Simulation summary

compound; space group; system; theory; ε⊥ (normal to the (0001) plane) [%]
ordered Sc0.75Al0.25N; R-3m; (0001) in-plane biaxial strain of +1%; GGA-PBEsol; -0.415
Ta2Nb2CN; P3m1; +1% biaxial strain in the (0001) plane; r²SCAN; -0.727
InGa5Sb6; R3; (0001) in-plane biaxial strain of -1%; r²SCAN; 0.375
RaSrBr4; R-3m; (0001) in-plane biaxial strain of +3%; r²SCAN; -3.447
HgGeS; P3m1; (0001) in-plane biaxial strain of +1.2%; r2SCAN+rVV10; -1.287
TiZrTaSe6; P3m1; (0001) in-plane biaxial strain of +1.5%; r2SCAN+rVV10; -0.748
CuPt-ordered Ga0.5Al0.5As; R3m; (0001) in-plane biaxial strain of -1.5%; r²SCAN; 0.699
V2SiMoC4; P3m1; (0001) in-plane biaxial strain of -1%; r²SCAN; 0.929